Crystal, Symmetry, Case, Functional, Remark, Isotropic hyperfine constant a(²⁹Si) [MHz], Anisotropic ²⁹Si hyperfine constant b (A∥ = a + 2b) [MHz]
monoclinic ZrO2, P21/c, "Si on Zr's site, charge +1, spin 1/2, about C1 symmetry, nucleus: Si with 4 O at 1.62 to 1.70 Å, part of the defect, 3.35 Å from the atom with the most spin", r²SCAN on HSE06 geometries, the isotropic part lacks core polarization, 1.12, -0.39
sinoite (disilicon dinitride oxide), -, "H interstitial defect adjacent to an Al-for-Si substitution, charge -1, spin 1/2, about C1 symmetry, nucleus: Si with 1 O at 1.64 Å and 3 N at 1.68 to 1.74 Å, 3.1 Å from the atom with the most spin", DD-PBE0 on HSE06 geometries, this charge is never the stable one; the isotropic part lacks core polarization, 1.38, -0.54
β-silicon nitride, -, "Au interstitial defect, charge 0, spin 1/2, about C3h symmetry, nucleus: Si with 4 N at 1.73 to 1.74 Å, 3.96 Å from the atom with the most spin, mean of 6 alike", r²SCAN on HSE06 geometries, the isotropic part lacks core polarization, 0.34, -0.26
zinc-blende SiGe, "F-43m, cubic", "F interstitial defect, an ordered alloy, charge 0, spin 1/2, about Cs symmetry, nucleus: Si with 4 Ge at 2.38 to 2.40 Å, 5.51 Å from the atom with the most spin, mean of 2 alike", HSE06, this charge is never the stable one; the isotropic part lacks core polarization, -32.8, -2.40
diamond cubic Si, Fd-3m, "Zn on Si's site next to a vacancy of Si, charge -2, spin 1, about C3v symmetry, nucleus: Si with 4 Si at 2.36 to 2.37 Å, 3.99 Å from the atom with the most spin, mean of 3 alike", r²SCAN on HSE06 geometries, the isotropic part lacks core polarization, -11.6, -1.53
low quartz (silica), -, "N-for-O substitution adjacent to a N-for-O substitution, charge -1, spin 1/2, about C1 symmetry, nucleus: Si with 2 N at 1.64 to 1.67 Å and 2 O at 1.65 Å, 1.67 Å from the atom with the most spin", PBEsol on HSE06 geometries, "HSE06, which gave the structure, may spread the hole too far; the isotropic part lacks core polarization", 34.2, 0.13
3C-silicon carbide, -, "Si vacancy adjacent to an O-for-C substitution, 3C polytype, charge 0, spin 1, about C3v symmetry, nucleus: Si with 4 C at 1.88 to 1.89 Å, 4.66 Å from the atom with the most spin, mean of 6 alike", PBEsol on HSE06 geometries, the isotropic part lacks core polarization, -1.90, -0.48